Computed values

cubic diamond (C), substitutional Sn dopant (Sn$_{\mathrm{C}}$), charge q = 0, n$_{def}$ = 1×10²⁰ cm⁻³ by HSE06 (partly with r2SCAN force constants) + T-matrix and Boltzmann transport (remark: the same calculation in r2SCAN missed its lab check; from a small supercell, whose images affect the defect strongly) => lattice thermal conductivity at 300 K (free paths limited by boundaries to 20 nm) 63.1 W/(m K), lattice thermal conductivity at 300 K (free paths limited by boundaries to 100 nm) 168 W/(m K), lattice thermal conductivity at 300 K (free paths limited by boundaries to 1000 nm) 304 W/(m K)
single gas-phase pair of neutral C and F atoms, lowest electronic state found, relative to the separated-atom limit by scalar-relativistic CCSD(T) (remark: not checked against measurements) => interaction energy (0.05 Å apart) 11172.5 eV, interaction energy (0.07 Å apart) 7154.6 eV, interaction energy (0.1 Å apart) 4289.1 eV, interaction energy (0.125 Å apart) 3019.1 eV, interaction energy (0.15 Å apart) 2215.3 eV, interaction energy (0.2 Å apart) 1302.7 eV
monolayer PtSe2 on a polar monolayer of α-In2Se3-type Ga2Se3, 1×1 on 1×1 cells, the polar layer strained to fit, the polar layer's dipole away from PtSe2, which lies on its sixfold side by rev-vdW-DF2 with spin-orbit coupling (remark: not checked against measurements) => valence band maximum relative to the vacuum above (at 0.31 of the way from Γ to K) -5.602 eV, share of the valence band maximum on layer 1 from the bottom 21 %, share of the valence band maximum on layer 2 from the bottom 79 %, conduction band minimum relative to the vacuum above (at 0.96 of the way from Γ to M) -5.115 eV, share of the conduction band minimum on layer 1 from the bottom 92 %, share of the conduction band minimum on layer 2 from the bottom 8 %
CHCHCCHCH* on Mo(110) by r2SCAN+rVV10//rev-vdW-DF2 (remark: the same calculation in rev-vdW-DF2 missed its lab check) => formation energy (against CH4(g) and H2(g)) 3.70 eV
InSb (F-43m), antiphase boundary on (110), after sliding sideways from the ideal structure, under 2% compressive biaxial strain in the plane by HSE06 on r2SCAN geometries (remark: not checked against measurements; the cell has little or no gap) => fault energy 242 mJ/m²
alpha-quartz GeO$_{2}$ (P3$_{1}$21), Ga-on-Ge substitution (Ga$_{\mathrm{Ge}}$), dopant-favourable growth limit, (Δμ_Ga, Δμ_Ge) = (-3.61, -3.08) eV with respect to the elements by r2SCAN with HSE06 band edges (remark: not checked against measurements) => formation energy with Fermi level at valence band top (charge -1) 4.44 eV, formation energy with Fermi level in mid gap 1.70 eV
a-InGaO (In:Ga = 1:5), O atom (neighbours Ga at 1.86 Å (which has 5 O), In at 2.14 Å (5 O); H at 0.994 Å; 0.99 Å from the defect) at interstitial H (charge 0; as a hydroxyl; nearest metals Ga at 2.1 Å, Ga at 2.4 Å, In at 2.7 Å, Ga at 2.7 Å and Ga at 3.3 Å) by r²SCAN (remark: a learned potential made the glass; this form is never the stable one in HSE06) => net s spin on the atom (in its PAW sphere) 0.009 electrons, net p spin on the atom (in its PAW sphere) 0.060 electrons
gaseous Ru(dmae)2⁻, doublet, anion of: bis(2-dimethylaminoethoxo)ruthenium by ωB97X-D3(BJ) => zero-point energy 7.868 eV
V_O point defect at the 180° DW on (100) in o-HfO$_{2}$ (Pca2_1), with the tetragonal pattern reversed and the polar layers in register, charge +1, defect at (0.25, 0.75, 0.25) of the non-polar parent's cell, 3-fold O site, one defect per 51 Å² of wall, wall moving with oxygen crossing the cation plane by PBEsol on r2SCAN+rVV10 geometries (remark: not checked against measurements; the wall slides freely from some places; uncorrected for its images' field, which can attract the wall) => highest overall climb for the wall to pass the defect (easier direction) 0.676 eV, highest overall climb for the wall to pass the defect (harder direction) 0.693 eV
t-phase ZrO$_{2}$ (P42/nmc) with 9.38% Pb (cation-site basis) and 4.69% compensating O vacancies (O-site basis), zero stress, one Zr$_{29}$Pb$_{3}$O$_{61}$ special quasirandom structure (SQS) by HSE (remark: not checked against measurements; the tetragonal cell is distorted, and is tetragonal only on average) => mean optical permittivity 4.83
GaInZnO$_{4}$ (R3m), Nb-on-Zn substitution (Nb$_{\mathrm{Zn}}$), dopant-favourable growth limit, (Δμ_Nb, Δμ_Zn) = (-2.75, -0.21) eV with respect to the elements by r2SCAN with HSE06 band edges + a polaron self-interaction correction (remark: not checked against measurements) => formation energy with Fermi level at valence band top (charge +2) -4.67 eV
stack of nitrided SiO2 on 4H-SiC(11-20), IF1 by r²SCAN (remark: one small model of the interface; the same calculation in HSE06 missed its lab check) => valence band offset (VBM of 4H-SiC less that of amorphous SiO2) 2.12 eV, conduction band offset (CBM of amorphous SiO2 less that of 4H-SiC) 1.64 eV
the gas-phase dissociative electron attachment e⁻ + HfF2(NMe2) → HfF2 + NMe2⁻ by CCSD(T)//ωB97X-D3(BJ) (remark: not checked against measurements; the spin-orbit correction may lower a closed shell slightly too much) => thermochemical threshold energy at 0 K 3.31 eV
F occupying the oxygen site in amorphous 1:2:1 In-Ga-Zn oxide, charge +1, as a fluoride ion, with F bonded to Ga at 1.95 Å, Ga at 2.05 Å, In at 2.46 Å by r²SCAN (remark: a learned potential made the glass) => highest harmonic wavenumber of the defect's atoms, with the host held 390 cm-1, Bader charge of that F -0.81 e
clean (0001) surface of ruthenium, reaction SiH2(NEt2)2 → C8H21N2Si* + H* (by C-H scission; SiH2(NEt2)2 = bis(diethylamino)silane), 1.57 nm² surface unit cell by optB88-vdW//r2SCAN+rVV10 (remark: r2SCAN+rVV10 missed its lab check on barriers; a lower path may exist; other bonds change too) => transition-state energy (relative to the separated reactants) -2.80 eV, largest barrier from a minimum on the path itself 0.74 eV
gaseous SiMe3(iPr), name: isopropyltrimethylsilane by ωB97X-D3(BJ) => Hirshfeld charge on the Si atom 0.38 e, Hirshfeld charge on each methyl ligand -0.10 e, Hirshfeld charge on the isopropyl ligand -0.08 e
2H-MoSe$_{2}$, Sb-on-Mo substitution (Sb$_{\mathrm{Mo}}$) by r2SCAN+rVV10 with HSE06 band edges (remark: this method missed its lab check on levels) => zero phonon line (electron capture at charge 0) 0.89 eV, relaxation energy (electron capture at charge 0) 0.04 eV, emission width at 300 K (electron capture at charge 0) 0.11 eV
gaseous SbO⁻, triplet, anion of: antimony monoxide by PBE0-D3(BJ)//ωB97X-D3(BJ) (remark: the singlet is spin-contaminated, so the true gap is probably about twice this) => electronic energy of the singlet relative to the triplet 0.23 eV
bare Pt(111), one impact of a neutral 4 eV Xe atom, incident at 45° from the normal, on a line that passes 0.88 Å from Pt at the top and 1.29 Å from Pt at the top, slab at 0 K, depths below the host's highest atom, negative above it by r2SCAN molecular dynamics (remark: one trajectory, not a mean) => kinetic energy of the projectile (at 149.2 fs) 1.65 eV, kinetic energy of the projectile (at 179.2 fs) 1.69 eV, kinetic energy of the projectile (at 215.2 fs) 2.10 eV, kinetic energy of the projectile (at 251.2 fs) 2.22 eV, kinetic energy of the projectile (at 323.2 fs) 2.19 eV, kinetic energy of the projectile (at 359.2 fs) 2.16 eV
clean (001) surface of C54-TiSi$_{2}$, reaction [C4H9S]* + MoO2Cl2 → Cl* + [C4H9S]MoO2Cl at a full inhibitor layer of butanethiol (bound by BuSH → C4H9S* + H*; 5.1 per nm²), 1.57 nm² surface unit cell by rev-vdW-DF2//r2SCAN+rVV10 (remark: not checked against measurements; from a constrained structure, not a true saddle; the slab has a lower form; the true top may be higher) => transition-state energy (relative to the separated reactants) 0.50 eV, activation barrier (from the adsorbed state) 1.08 eV
reaction CF$_{3}$CH$_{2}$CH$_{3}$(g) + e⁻ → CH$_{3}$CHCF$_{3}$(g) + H⁻(g), parent molecule: 1,1,1-trifluoropropane by B2GP-PLYP-D3(BJ)//ωB97X-D3(BJ) (remark: not checked against measurements) => thermochemical threshold energy at 0 K 3.69 eV
amorphous Ga-Zn oxide (Ga:Zn = 2:1), O atom (bonded to 2 Ga and 1 Zn; 2.38 Å from the defect) at an O vacancy holding two H (charge 0; as two H on metals; the missing O was bonded to 3 Ga; nearest metals Ga at 1.6 Å, Ga at 2.2 Å, Ga at 3.1 Å, Zn at 3.2 Å and Ga at 3.3 Å) by LAK on r2SCAN geometries (remark: such values missed their lab check; a learned potential made the glass) => quadrupole coupling C_Q of ¹⁷O 4.63 MHz
bare Si(100), with buckled dimers (p(2×2)) versus amorphous Si2N2O with 1.7 NH2, 3.4 OH and 3.4 NH per nm², initial uptake of B2H6 with no inhibitor, partial pressure of the precursor: 10 Pa by transition-state theory on rev-vdW-DF2//r2SCAN+rVV10 (no better than guessing on published processes) (remark: this method missed its lab check on sticking probabilities; first steps on ideal surfaces, not a film's selectivity; one patch of a glass that a learned potential made; the limits are for a further step that takes 1 s or no time; the slab has a lower form; this approach missed its lab check on selectivity; uptake on Si2N2O may be too low; uptake on bare Si may be too low) => lower limit of log10 of the uptake rate on bare Si over that on Si2N2O (400 °C) 2.4, lower limit of log10 of the uptake rate on bare Si over that on Si2N2O (500 °C) 0.5, lower limit of log10 of the uptake rate on bare Si over that on Si2N2O (600 °C) -1.0, upper limit of log10 of the uptake rate on bare Si over that on Si2N2O (400 °C) 5.7, upper limit of log10 of the uptake rate on bare Si over that on Si2N2O (500 °C) 4.9, upper limit of log10 of the uptake rate on bare Si over that on Si2N2O (600 °C) 4.3
a-In–Ga–Zn–O with cation ratio In:Ga:Zn = 1:3:6, In atom (neighbours O at 2.03, 2.06, 2.09 and 2.14 Å; nearest metal Zn at 3.19 Å; 5.13 Å from the defect) at an O vacancy (charge +1; the missing O was bonded to 4 Zn; nearest metals Zn at 1.9 Å, Zn at 2.0 Å, Zn at 2.3 Å, Zn at 2.5 Å and Zn at 2.6 Å) by HSE06 on r2SCAN geometries (remark: a learned potential made the glass; it may ionize in a larger cell; this form is never the stable one in HSE06) => net s spin on the atom (in its PAW sphere) 0.005 electrons, net p spin on the atom (in its PAW sphere) 0.001 electrons, net d spin on the atom (in its PAW sphere) 0.000 electrons
amorphous In2O3, O atom (bonded to 4 In; 3.25 Å from the defect) at an O vacancy (charge 0; the missing O was bonded to 3 In; nearest metals In at 1.8 Å, In at 1.8 Å, In at 2.5 Å, In at 3.4 Å and In at 3.7 Å) by HSE06 on r2SCAN geometries (remark: such values missed their lab check; a learned potential made the glass) => quadrupole coupling C_Q of ¹⁷O -2.44 MHz
gas-phase ion-pair dissociation e⁻ + CHFI$_{2}$ → CHFI⁺ + I⁻ + e⁻ by ωB97M-V//ωB97X-D3(BJ) (remark: not checked against measurements) => thermochemical threshold energy at 0 K 7.18 eV
tetragonal (P42/nmc) HfO2 with Tm on 12.5% of the cation sites and compensating vacancies on 3.12% of the O sites, stress-free, one quasi-random Hf28Tm4O62 cell by DFT-LDA (remark: not checked against measurements; the tetragonal cell is distorted, and is tetragonal only on average; nearer to cubic than to tetragonal; 4f levels left out) => calculated band gap (counting any defect levels) 4.29 eV
gas-phase reaction AlH2(N(CH3)2) → AlH2 + N(CH3)2 by a collision-limit estimate on ωB97M-V//PBE0-D3(BJ) with Lindemann falloff (remark: not checked against measurements) => log10 of an upper bound on the rate constant in s⁻¹ (300 °C, in 100 Pa of N2) -17.7
Cu3Au-type Pt$_{3}$Ti, after r2SCAN structural relaxation by r2SCAN with spin–orbit coupling => mean Fermi velocity 4.10 ×10⁵ m/s
clean vicinal Si(001)-2×1 with rebonded SB steps, reaction Ge2H6(g) → Ge2H5* + H* (dissociative adsorption) at two neighbouring rebonded atoms at a step's foot (bare Si and bare Si), surface cell area 4.73 nm² by r2SCAN+rVV10 (remark: not checked against measurements; other bonds change too; the steps were kept buckled, though a level form with spins is lower in some methods) => adsorption energy before reaction (negative if bound) -0.80 eV
NH adsorbed on Rh(111) precovered with 13.9 F per nm², 1.01 nm² cell by rev-vdW-DF2 (remark: this method missed its lab check on clean surfaces) => formation energy (against NH3(g) and H2(g)) 1.25 eV, change in adsorption energy from the clean surface (positive if weaker) 1.50 eV
gas-phase reaction AlCl3(PH3) → AlCl3 + PH3 by ωB97M-V//PBE0-D3(BJ) (remark: this method missed its lab check) => bond dissociation enthalpy at 298 K 73.1 kJ/mol, Gibbs energy of reaction at 298 K and 1 bar 32 kJ/mol, Gibbs energy of reaction at 500 K and 1 bar 3 kJ/mol, Gibbs energy of reaction at 700 K and 1 bar -25 kJ/mol